DFT results

Formula  Symmetry  Method  Result
TiMnRhSi  F-43m  DFT (LDA)  VRH shear modulus G 125.1 GPa; E<sub>Hill</sub> 323.1 GPa; C11 455.0 GPa; C12 160.8 GPa; C44 112.2 GPa
HgCd3S2Se2  Pmm2  DFT-PBEsol  VRH shear modulus G 15.92 GPa; E<sub>Hill</sub> 43.63 GPa; Voigt-Reuss-Hill Poisson ratio ν<sub>VRH</sub> 0.371; longitudinal sound speed in the polycrystalline material 3.609 km s⁻¹; aggregate shear-wave velocity V<sub>S</sub> 1.636 km s⁻¹
ordered ScSe<sub>0.5</sub>Te<sub>0.5</sub>  No. 166  PET-OMat-S (machine-learned potential)  VRH shear modulus G 33.05 GPa; E<sub>Hill</sub> 85.66 GPa; C11 107.4 GPa; C12 45.93 GPa; C13 52.78 GPa; C33 112.5 GPa
AlGa<sub>4</sub>BAs<sub>6</sub>  No. 156  GFN1-xTB (tight binding)  VRH shear modulus G 30.79 GPa; E<sub>Hill</sub> 80.23 GPa; C11 110.0 GPa; C12 51.10 GPa; C13 38.78 GPa; C33 133.4 GPa
Ir<sub>3</sub>MoTi<sub>4</sub>  No. 139  PET-OMat-S (machine-learned potential)  VRH shear modulus G 84.89 GPa; E<sub>Hill</sub> 224.4 GPa; C11 330.0 GPa; C12 142.2 GPa; C13 148.4 GPa; C33 348.8 GPa
Ti2Mo2C3  C2/m  MACE-MPA-0 (machine-learned potential)  VRH shear modulus G 131.1 GPa; E<sub>Hill</sub> 326.5 GPa; Voigt-Reuss-Hill Poisson ratio ν<sub>VRH</sub> 0.245; longitudinal sound speed in the polycrystalline material 7.622 km s⁻¹; aggregate shear-wave velocity V<sub>S</sub> 4.428 km s⁻¹; θ<sub>D</sub> from the mean sound velocity 648.3 K
HfSnO<sub>3</sub>  No. 160  MACE-MPA-0 (machine-learned potential)  VRH shear modulus G 54.18 GPa; E<sub>Hill</sub> 142.0 GPa; C11 228.8 GPa; C12 108.6 GPa; C13 77.55 GPa; C33 165.1 GPa
NiZr<sub>3</sub>N  No. 63  PET-OMAD-S (machine-learned potential)  VRH shear modulus G 64.26 GPa; E<sub>Hill</sub> 168.3 GPa; highest Γ-point phonon frequency of the simulation cell 509.3 cm⁻¹; Voigt-Reuss-Hill Poisson ratio ν<sub>VRH</sub> 0.309; longitudinal sound speed in the polycrystalline material 5.646 km s⁻¹; aggregate shear-wave velocity V<sub>S</sub> 2.965 km s⁻¹
AlGa<sub>6</sub>ScN<sub>8</sub>  No. 111  DFT-PBEsol  VRH shear modulus G 87.60 GPa; E<sub>Hill</sub> 226.5 GPa; C11 251.6 GPa; C12 147.1 GPa; C13 147.5 GPa
InRh<sub>2</sub>Y<sub>2</sub>  No. 71  PET-OMat-S (machine-learned potential)  VRH shear modulus G 30.22 GPa; E<sub>Hill</sub> 82.20 GPa; Voigt-Reuss-Hill Poisson ratio ν<sub>VRH</sub> 0.360; longitudinal sound speed in the polycrystalline material 4.250 km s⁻¹; aggregate shear-wave velocity V<sub>S</sub> 1.987 km s⁻¹; θ<sub>D</sub> from the mean sound velocity 239.0 K
SrBa<sub>2</sub>S<sub>3</sub>  No. 164  PET-OMAD-S (machine-learned potential)  VRH shear modulus G 25.82 GPa; E<sub>Hill</sub> 65.42 GPa; C11 78.37 GPa; C12 26.42 GPa; C13 34.80 GPa; C33 72.16 GPa
Au<sub>2</sub>MgBa  No. 166  PET-OMat-S (machine-learned potential)  VRH shear modulus G 19.77 GPa; E<sub>Hill</sub> 51.18 GPa; C11 79.17 GPa; C12 35.36 GPa; C13 23.90 GPa; C33 57.43 GPa
W4SiC2P  P-6m2  PET-OMAD-S (machine-learned potential)  VRH shear modulus G 81.65 GPa; E<sub>Hill</sub> 219.3 GPa; C11 293.4 GPa; C12 150.1 GPa; C13 246.8 GPa; C33 368.7 GPa
CuPtLa<sub>2</sub>  No. 38  MACE-MPA-0 (machine-learned potential)  VRH shear modulus G 15.53 GPa; E<sub>Hill</sub> 42.69 GPa; Voigt-Reuss-Hill Poisson ratio ν<sub>VRH</sub> 0.375; longitudinal sound speed in the polycrystalline material 2.976 km s⁻¹; aggregate shear-wave velocity V<sub>S</sub> 1.333 km s⁻¹; θ<sub>D</sub> from the mean sound velocity 152.1 K
Bi<sub>3</sub>Sb<sub>2</sub>S  No. 164  PET-MAD-S 1.6 (machine-learned potential)  VRH shear modulus G 24.75 GPa; E<sub>Hill</sub> 65.50 GPa; C11 98.39 GPa; C12 41.61 GPa; C13 50.24 GPa; C33 77.21 GPa
TiVPd2Si4  P4/mmm  DFT (r2SCAN)  VRH shear modulus G 13.43 GPa; E<sub>Hill</sub> 39.25 GPa; C11 167.5 GPa; C12 165.8 GPa; C13 161.1 GPa; C33 191.5 GPa
GaPSSe<sub>3</sub>  No. 1  PET-MAD-S 1.6 (machine-learned potential)  VRH shear modulus G 15.54 GPa; E<sub>Hill</sub> 38.04 GPa; Voigt-Reuss-Hill Poisson ratio ν<sub>VRH</sub> 0.224; longitudinal sound speed in the polycrystalline material 3.317 km s⁻¹; aggregate shear-wave velocity V<sub>S</sub> 1.979 km s⁻¹; θ<sub>D</sub> from the mean sound velocity 220.8 K
BiK<sub>2</sub>CsF<sub>6</sub>  No. 146  DFT-PBEsol  VRH shear modulus G 8.80 GPa; E<sub>Hill</sub> 23.60 GPa; C11 45.15 GPa; C12 27.13 GPa; C13 17.67 GPa
ScTlCl<sub>2</sub>F<sub>4</sub>  No. 12  PET-MAD-S 1.6 (machine-learned potential)  VRH shear modulus G 18.84 GPa; E<sub>Hill</sub> 45.63 GPa; Voigt-Reuss-Hill Poisson ratio ν<sub>VRH</sub> 0.211; longitudinal sound speed in the polycrystalline material 3.343 km s⁻¹; aggregate shear-wave velocity V<sub>S</sub> 2.023 km s⁻¹; θ<sub>D</sub> from the mean sound velocity 254.7 K
InNb<sub>4</sub>C<sub>2</sub>O  No. 187  SevenNet-l3i5 (machine-learned potential)  VRH shear modulus G 65.04 GPa; E<sub>Hill</sub> 175.7 GPa; C11 293.6 GPa; C12 143.3 GPa; C13 146.4 GPa; C33 302.7 GPa
Al<sub>8</sub>CoSc<sub>2</sub>  No. 123  MACE-MPA-0 (machine-learned potential)  VRH shear modulus G 68.48 GPa; E<sub>Hill</sub> 168.4 GPa; C11 185.0 GPa; C12 57.30 GPa; C13 67.03 GPa; C33 183.0 GPa
ordered MgSe<sub>0.5</sub>Te<sub>0.5</sub>  No. 122  PET-OMAD-S (machine-learned potential)  VRH shear modulus G 10.40 GPa; E<sub>Hill</sub> 28.59 GPa; C11 46.00 GPa; C12 33.95 GPa; C13 34.15 GPa; C33 44.83 GPa
In4AlAsSb4  R3m  PET-MAD-S 1.6+D3(BJ) (machine-learned potential)  VRH shear modulus G 22.01 GPa; E<sub>Hill</sub> 57.29 GPa; C11 81.48 GPa; C12 32.78 GPa; C13 28.84 GPa; C33 88.77 GPa
CuCdPt<sub>2</sub>  No. 99  PET-OMAD-S (machine-learned potential)  VRH shear modulus G 55.51 GPa; E<sub>Hill</sub> 150.0 GPa; C11 254.0 GPa; C12 112.0 GPa; C13 146.9 GPa; C33 199.1 GPa